Simulation summary

DFT-r2SCAN run on NbRuLi₂O₆(100) slab in No. 7 (remark: may be polar) finished: surface formation energy = 0.91 J m⁻²
r²SCAN+U run on Cr₂LiO₄ in No. 227 finished: formation energy per atom = -2.25 eV per atom
r²SCAN+rVV10 run on NbSn₂SiS₆ in No. 4 finished: mass density = 3.88 g/cm3, formation energy ΔE_cp relative to the most competing phases = 48 meV/atom, cohesive energy = 4.47 eV per atom, D(E_F) = 0.30 per eV per atom
r²SCAN+rVV10 run on potassium yttrium diphosphate(100) slab in No. 14 finished: surface formation energy = 0.76 J m⁻²